Calculated properties

* C15b Laves phase MgCu4Sn: DFT (r2SCAN) vibrational free energy at 50 K 29 meV atom⁻¹, vibrational free energy at 100 K 25 meV atom⁻¹, vibrational free energy at 200 K 5 meV atom⁻¹, vibrational free energy at 298 K -27 meV atom⁻¹, vibrational free energy at 600 K -165 meV atom⁻¹, vibrational free energy at 1000 K -409 meV atom⁻¹
* vacancy-ordered double perovskite cesium hexachlorozirconate: r2SCAN+rVV10 vibrational free energy at 50 K 24 meV atom⁻¹, vibrational free energy at 100 K 18 meV atom⁻¹, vibrational free energy at 200 K -9 meV atom⁻¹, vibrational free energy at 298 K -47 meV atom⁻¹, vibrational free energy at 600 K -206 meV atom⁻¹, vibrational free energy at 1000 K -476 meV atom⁻¹
* CaC2S2O6F6 (R-3): r2SCAN+rVV10 vibrational free energy at 50 K 95 meV atom⁻¹, vibrational free energy at 100 K 91 meV atom⁻¹, vibrational free energy at 200 K 78 meV atom⁻¹, vibrational free energy at 298 K 58 meV atom⁻¹, vibrational free energy at 600 K -32 meV atom⁻¹, vibrational free energy at 1000 K -202 meV atom⁻¹
* Ba2BiScO6 (Fm-3m): DFT (r2SCAN) vibrational free energy at 50 K 51 meV atom⁻¹, vibrational free energy at 100 K 49 meV atom⁻¹, vibrational free energy at 200 K 35 meV atom⁻¹, vibrational free energy at 298 K 13 meV atom⁻¹, vibrational free energy at 600 K -94 meV atom⁻¹, vibrational free energy at 1000 K -293 meV atom⁻¹
* CuAlGeS4 (I-4): DFT (r2SCAN) vibrational free energy at 50 K 45 meV atom⁻¹, vibrational free energy at 100 K 43 meV atom⁻¹, vibrational free energy at 200 K 29 meV atom⁻¹, vibrational free energy at 298 K 5 meV atom⁻¹, vibrational free energy at 600 K -107 meV atom⁻¹, vibrational free energy at 1000 K -313 meV atom⁻¹
* Heusler Co2HfSn (Fm-3m): DFT (r2SCAN) vibrational free energy at 50 K 31 meV atom⁻¹, vibrational free energy at 100 K 28 meV atom⁻¹, vibrational free energy at 200 K 10 meV atom⁻¹, vibrational free energy at 298 K -18 meV atom⁻¹, vibrational free energy at 600 K -149 meV atom⁻¹, vibrational free energy at 1000 K -382 meV atom⁻¹
* C12H8FeMoN2O4 (P21/m): r2SCAN+rVV10 vibrational free energy at 50 K 181 meV atom⁻¹, vibrational free energy at 100 K 180 meV atom⁻¹, vibrational free energy at 200 K 174 meV atom⁻¹, vibrational free energy at 298 K 164 meV atom⁻¹, vibrational free energy at 600 K 113 meV atom⁻¹, vibrational free energy at 1000 K 6 meV atom⁻¹
* AlCr2VO6 (R3): r2SCAN+U vibrational free energy at 50 K 80 meV atom⁻¹, vibrational free energy at 100 K 80 meV atom⁻¹, vibrational free energy at 200 K 76 meV atom⁻¹, vibrational free energy at 298 K 65 meV atom⁻¹, vibrational free energy at 600 K 0.0 meV atom⁻¹, vibrational free energy at 1000 K -140 meV atom⁻¹
* iron uranate (Pca21): r2SCAN+U vibrational free energy at 50 K 57 meV atom⁻¹, vibrational free energy at 100 K 55 meV atom⁻¹, vibrational free energy at 200 K 44 meV atom⁻¹, vibrational free energy at 298 K 26 meV atom⁻¹, vibrational free energy at 600 K -70 meV atom⁻¹, vibrational free energy at 1000 K -254 meV atom⁻¹
* K3NbS4 (Pnma): r2SCAN+rVV10 vibrational free energy at 50 K 31 meV atom⁻¹, vibrational free energy at 100 K 26 meV atom⁻¹, vibrational free energy at 200 K 3 meV atom⁻¹, vibrational free energy at 298 K -30 meV atom⁻¹, vibrational free energy at 600 K -173 meV atom⁻¹, vibrational free energy at 1000 K -423 meV atom⁻¹
* InGa2N3 (Cc): DFT (r2SCAN) vibrational free energy at 50 K 72 meV atom⁻¹, vibrational free energy at 100 K 71 meV atom⁻¹, vibrational free energy at 200 K 62 meV atom⁻¹, vibrational free energy at 298 K 47 meV atom⁻¹, vibrational free energy at 600 K -34 meV atom⁻¹, vibrational free energy at 1000 K -197 meV atom⁻¹
* BaCaMgAsP (Cmc21): r2SCAN+rVV10 vibrational free energy at 50 K 31 meV atom⁻¹, vibrational free energy at 100 K 27 meV atom⁻¹, vibrational free energy at 200 K 8 meV atom⁻¹, vibrational free energy at 298 K -22 meV atom⁻¹, vibrational free energy at 600 K -156 meV atom⁻¹, vibrational free energy at 1000 K -394 meV atom⁻¹
* Sn3As4 (P-43m): r2SCAN+rVV10 vibrational free energy at 50 K 26 meV atom⁻¹, vibrational free energy at 100 K 20 meV atom⁻¹, vibrational free energy at 200 K -4 meV atom⁻¹, vibrational free energy at 298 K -38 meV atom⁻¹, vibrational free energy at 600 K -189 meV atom⁻¹, vibrational free energy at 1000 K -448 meV atom⁻¹
* YMnTe3 (P21/m): r2SCAN+rVV10 vibrational free energy at 50 K 19 meV atom⁻¹, vibrational free energy at 100 K 12 meV atom⁻¹, vibrational free energy at 200 K -15 meV atom⁻¹, vibrational free energy at 298 K -55 meV atom⁻¹, vibrational free energy at 600 K -221 meV atom⁻¹, vibrational free energy at 1000 K -500 meV atom⁻¹
* YAlGeO5 (Pbam): DFT (r2SCAN) vibrational free energy at 50 K 79 meV atom⁻¹, vibrational free energy at 100 K 78 meV atom⁻¹, vibrational free energy at 200 K 73 meV atom⁻¹, vibrational free energy at 298 K 61 meV atom⁻¹, vibrational free energy at 600 K -9 meV atom⁻¹, vibrational free energy at 1000 K -156 meV atom⁻¹
* AgGa3As2Se2 (P-4m2): DFT (r2SCAN) vibrational free energy at 50 K 28 meV atom⁻¹, vibrational free energy at 100 K 23 meV atom⁻¹, vibrational free energy at 200 K 1 meV atom⁻¹, vibrational free energy at 298 K -32 meV atom⁻¹, vibrational free energy at 600 K -176 meV atom⁻¹, vibrational free energy at 1000 K -427 meV atom⁻¹